Computed values

Calculations on the (11-20) surface of HfNbWC3 in P3m1 (4.7 Å film) with HSE yield a DOS within ~0.2 eV of EF of 0.304 states/eV per atom.
With r²SCAN+rVV10, we obtain for scheelite-type barium molybdate(VI) an enthalpy of formation of -2.8 eV per atom. As measured, BaMoO4 (I41/a) has a formation enthalpy of -1507.5 kJ/mol (298 K).
Calculations on the Cs2AgAuCl2Br4(100) surface in I4/mmm (15.1 Å thick film) with mBEEF yield an ionization potential of 6.5 eV.
With MACE-MPA-0 (machine-learned potential), we obtain for IrRh2Co2Ni3 in Fmmm a volume per atom of 12 A^3/atom.
With HSE, we obtain for the TiBi2(100) surface in Fddd (7.2 Å thick film) a vacuum work function of 4.3 eV.
Calculations on the MgNbRuAl(110) surface in F-43m (13.3 Å thick film) with HSE yield a computed E_gap of 0.0 eV.
Calculations on the Sr2NbN3(001) surface in C2/c (6.2 Å thick film) with r²SCAN yield an E_vac − E_CBM of 2.0 eV.
With GGA-PBEsol, we obtain for BaIn6Ga2 in P4/mmm an enthalpy of formation of -0.2 eV per atom.
Calculations on vanadium substituting for tantalum in Ta2Pd3 in I4/mmm (1/10 substitution) with GGA-PBEsol yield a ΔE_sub of 0.2 eV.
Calculations on Ta2VO6 in C2/m with GGA-PBEsol (remark: doubtful: the gap is so narrow that the bands may be inverted) yield a harmonic average of the effective mass of holes over crystal directions of 4.956 mₑ.
Calculations on the Li_Tc^0 defect in LiTcF6 in Fm-3m (32-site supercell) with HISS+SOC (remark: doubtful: the average over energy may be far from the value at the Fermi level itself, and can even change the other way) yield a DOS within ~0.4 eV of EF of 0.550 states/eV per atom.
With r²SCAN, we obtain for Cd substituting for Cu in Cu2ZnSnSe2Te2 in Fmm2 (1 in 8) a DOS within ~0.4 eV of EF of 0.189 states/eV per atom.
Calculations on In5Se8 in I-4m2 with HSE yield a DOS within ~0.4 eV of EF of 0.476 states/eV per atom.
With HISS, we obtain for a (11-20)-oriented film of ordered Mg0.5Hg0.5I (slab thickness of about 8 Å, indexed in the ordered cell, I atoms nearest the surface replaced with Br) an E_vac − E_CBM of 2.9 eV.
With HSE, we obtain for Mg4AuSn in R-3m a DOS within ~0.4 eV of EF of 0.329 states/eV per atom.
With r²SCAN, we obtain for CsTlTaCl6 in P3m1 a ρ of 4.625 g/cc, a mean distance to the closest neighbouring atom of 2.628 angstrom, a lattice parameter a of 7.110 angstrom, a c lattice constant of 5.995 angstrom, an average distance between Cs and its 12 nearest neighbours of 3.622 angstrom and an average distance between Tl and its 12 nearest neighbours of 3.623 angstrom.
With LDA, we obtain for Y3PdIn2Al3 in P-62m (remark: doubtful: it includes the strain energy of another functional's geometry) an enthalpy of formation of -0.7 eV per atom.
Calculations on the Hg_Ga defect in Mg2Cu3Ga in P63/mmc (1/6 substitution) with HSE (remark: doubtful: it includes the strain energy of another functional's geometry) yield a ΔE_sub of 0.8 eV.
Calculations on V2O3F3 in P1 with HSE03 (remark: doubtful: the cell isn't fully relaxed) yield a computed maximum gap around the Fermi energy of 2.865 eV, a computed energy gap between occupied and unoccupied states of 2.865 eV and a largest local spin magnetic moment μ_spin of 0.776 μB.
With r²SCAN+D3(BJ)-ATM, we obtain for a freestanding sheet of ordered W0.25Mo0.75SeTe in Cm (1 ML) an enthalpy of formation of -0.4 eV per atom.
With HSE06+D3(BJ), we obtain for Hf2ZrSn2S10 in Cm a computed direct band gap of 1.771 eV and a harmonic average of the effective mass of holes over crystal directions of 0.776 mₑ.
With GGA-PBEsol, we obtain for Ni substituting for Co in a sheet of AuCoF6 (1 in 4) an E_vac − E_CBM of 7.5 eV.
Calculations on the Pb_In defect in H2InAsO5 in P-1 (1/4 substitution) with GGA-PBEsol yield a ΔE_sub of 2.4 eV.
Calculations on a freestanding sheet of PdTeO3 in P21/m (2-layer-thick film) with r²SCAN yield a harmonic average of the effective mass of holes over crystal directions of 1.488 mₑ.
With r²SCAN, we obtain for a neutral Y vacancy (next to 3 Te) in Y7Au2Te2 in Imm2 (33-atom cell) an average outward displacement of the defect's nearest neighbors of 0.001 angstrom and a maximum host-atom displacement of 0.187 angstrom.
Calculations on a neutral Sr vacancy (site 1 of 2) in Sr3NbFe2O9 in P-3m1 (45-atom cell, from the pure elements) with r²SCAN yield a defect formation energy of 7.4 eV.
Calculations on the ordered Hg0.2Zn0.8Se0.2Te0.8(11-20) surface in R3m (4.3 Å thick film) with HSE yield a surface energy σ of 0.2 J/m².
Calculations on Ni2CuAl4 in R-3m with MACE-MPA-0 (machine-learned potential) yield a lowest optical phonon frequency at Γ (imaginary shown as negative) of 117.1 cm-1.
With SevenNet-0 (machine-learned potential), we obtain for Fe5Co4Si3 in Imm2 a volume per atom of 11 A^3/atom.
With HSE, we obtain for the Ti_Sc defect (4-fold site) in CaMgSc4O8 in R3m (1/16 substitution) (remark: doubtful: it includes the strain energy of another functional's geometry) a ΔE_sub of 2.1 eV.
Calculations on La3Ni3Ge2 in Cmcm with optB88-vdW yield a computed E_gap of 0.0 eV.
With r²SCAN, we obtain for the V_Si^0 defect (5-fold site) in La2Ir4GaSi3 in P-4m2 (30-atom supercell, referenced to the pure elements) a defect formation energy of 3.5 eV.